First-principles data

* Fe on Ga's site with added H near the interface of SiO2 on the polar faces of GaN, interface 1 (SiO<sub>2</sub> on Ga-polar GaN(0001)), 3.2 Å into the GaN: HISS (remark: one site in one model; its depth differs with its charge; not checked against measurements) binding energy of H relative to a free H atom (positive if bound), charge state +1 before and after binding 4.15 eV, binding energy of H relative to a free H atom (positive if bound), charge state 0 before and after binding 2.77 eV, binding energy of H relative to a free H atom (positive if bound), charge state -1 before and after binding 1.47 eV, energy cost of removing the bound H as a free atom with the Fermi energy at the valence band edge E<sub>v</sub> of GaN 3.99 eV, E<sub>bind</sub>(H) (isolated-atom reference, exothermic positive, E<sub>F</sub> at midgap of GaN) 2.77 eV, H binding energy relative to the gas-phase atom (positive when bound, electron chemical potential at the GaN CBM) 1.47 eV
* C on O's site with added H near the interface of amorphous SiO2 on amorphous InGaZnO4, 6.4 Å into the amorphous InGaZnO4 from interface 2: HISS (remark: one site in one model; includes a wider rearrangement of the stack; an unsure charge correction; its depth differs with its charge; not checked against measurements) binding energy of H relative to a free H atom (positive if bound), charge state +6 before and after binding 0.12 eV, binding energy of H relative to a free H atom (positive if bound), charge state +4 before and after binding 0.81 eV, binding energy of H relative to a free H atom (positive if bound), charge state +3 before and after binding 3.82 eV, binding energy of H relative to a free H atom (positive if bound), Fermi level at the VBM of amorphous InGaZnO<sub>4</sub> 6.12 eV, dissociation energy for release of a free H atom, E<sub>F</sub> at midgap of a-InGaZnO<sub>4</sub> 4.34 eV
* C on O's site with added H near the interface of amorphous Al2O3 on β-Ga2O3(-201), 3.4 Å on the β-Ga<sub>2</sub>O<sub>3</sub> side of interface 1: HISS (remark: one site in one model; includes a wider rearrangement of the stack; an unsure charge correction; not checked against measurements) binding energy of H relative to a free H atom (positive if bound), charge state +3 before and after binding 3.09 eV
* near-interface V_O–H complex for SiO<sub>2</sub> on polar-face 4H-SiC, d = 3.1 Å into a-SiO<sub>2</sub> from interface 1, 4H-SiC(0001) Si face / a-SiO<sub>2</sub>: hybrid DFT (HSE06) (remark: one site in one model; its rebonding leaves an atom further out short of a bond; not checked against measurements) E<sub>b</sub> vs. free H atom (E<sub>F</sub> = E<sub>c</sub> of 4H-SiC, > 0 if bound) 1.73 eV
* O vacancy with added H near the amorphous HfO<sub>2</sub>/amorphous SiO<sub>2</sub> interface, in the amorphous HfO<sub>2</sub>, 5.5 Å away from interface 1: hybrid DFT (HSE06) (remark: one site in one model; not checked against measurements) binding energy of H relative to a free H atom (positive if bound), charge state +1 before and after binding 3.68 eV, energy released on binding a free H atom, with the Fermi level at the conduction-band minimum of amorphous HfO<sub>2</sub> 2.47 eV